Compound, System, Method, Remark, Result
"TiN (100), bare", "bis(ethylcyclopentadienyl)ruthenium adsorbed on a full inhibitor layer of trimethoxy(propyl)silane (bound by Si(nPr)(OMe)3 → SiC5H13O2* + CH3O*; 1.7 per nm²), less one molecule per cell,, in-plane cell area 1.78 nm², pressure of the gas 10 Pa", transition-state theory on optB88-vdW//r²SCAN+rVV10, not checked against measurements; its electronic state is in doubt; with estimated vibrations, "log10(equilibrium coverage) of the molecularly adsorbed species at 250 °C, as a fraction of sites and with reactions neglected -4.0"
amorphous Al₂O₃ film surface with an areal OH density of 7.2/nm², "isopropoxodimethylaluminium adsorbed on a full inhibitor layer of acetylacetone (enol) (bound by Hacac + OH* → C5H7O2* + H2O; 3.6 per nm²), less one molecule per cell,, in-plane cell area 1.11 nm², pressure of the gas 10 Pa", transition-state theory on HSE06-D3(BJ)//r²SCAN+rVV10, not checked against measurements; a better pose may have been missed; one patch of a glass that a learned potential made; the slab has a lower form; with estimated vibrations, "log10(equilibrium coverage) of the molecularly adsorbed species at 250 °C, as a fraction of sites and with reactions neglected -4.9"
dried a-SiO₂ substrate with strained Si exposed at the surface and free OH at 1.4 groups/nm², "SiCl4 adsorbed, in-plane cell area 1.45 nm², pressure of the gas 10 Pa", transition-state theory on rev-vdW-DF2//r²SCAN+rVV10, not checked against measurements; one patch of a glass that a learned potential made; the slab has a lower form, "log10(equilibrium coverage) of the molecularly adsorbed species at 250 °C, as a fraction of sites and with reactions neglected -8.1"
clean W(110), "MoCl5 adsorbed on a full inhibitor layer of benzaldehyde (bound by benzaldehyde → C7H5O* + ½ H2; 2.0 per nm²), less one molecule per cell,, in-plane cell area 1.48 nm², pressure of the gas 10 Pa", transition-state theory on r²SCAN+rVV10, not checked against measurements; with estimated vibrations, "log10(equilibrium coverage) of the molecularly adsorbed species at 400 °C, as a fraction of sites and with reactions neglected 0.0"
bare Ru(0001), "tricarbonyl(trimethylenemethane)ruthenium adsorbed on a full inhibitor layer of ethanol (bound by EtOH → C2H5O* + ½ H2; 5.7 per nm²), 1.57 nm² cell, gas at 10 Pa", transition-state theory on rev-vdW-DF2//r²SCAN+rVV10, not checked against measurements; it binds more strongly between the inhibitors; rates may be too high at low temperature; with estimated vibrations, "log10(equilibrium coverage) of the molecularly adsorbed species at 250 °C, as a fraction of sites and with reactions neglected -10.9"
bare Cu(111), "tetrakis(dimethylamido)hafnium adsorbed on a full inhibitor layer of diethyl sulfide (bound by Et2S → C4H9S* + ½ H2; 2.7 per nm²), 1.48 nm² cell, gas at 10 Pa", transition-state theory on r²SCAN+rVV10, not checked against measurements; with estimated vibrations, "log10(equilibrium coverage) of the molecularly adsorbed species at 250 °C, as a fraction of sites and with reactions neglected -8.8"
amorphous HfO₂ film surface with an areal OH density of 6.7/nm², "bis(cyclopentadienyl)dimethylhafnium adsorbed on a full inhibitor layer of acetylacetone (enol) (bound by Hacac + OH* → C5H7O2* + H2O; 3.3 per nm²), less one molecule per cell,, in-plane cell area 1.19 nm², pressure of the gas 10 Pa", transition-state theory on r²SCAN+rVV10, not checked against measurements; one patch of a glass that a learned potential made; with estimated vibrations, "log10(equilibrium coverage) of the molecularly adsorbed species at 250 °C, as a fraction of sites and with reactions neglected -8.8"
amorphous Si₃N₄ with 4.3×10¹⁴ cm⁻² NH₂ and 4.3×10¹⁴ cm⁻² NH, "(ethylcyclopentadienyl)(pyrrolyl)ruthenium adsorbed on a full inhibitor layer of acetic acid (bound by AcOH + NH2* → C2H3O2* + NH3; 4.3 per nm²), in-plane cell area 1.16 nm², pressure of the gas 10 Pa", transition-state theory on rev-vdW-DF2//r²SCAN+rVV10, not checked against measurements; one patch of a glass that a learned potential made; the slab has a lower form; with estimated vibrations, "log10(equilibrium coverage) of the molecularly adsorbed species at 250 °C, as a fraction of sites and with reactions neglected -7.7"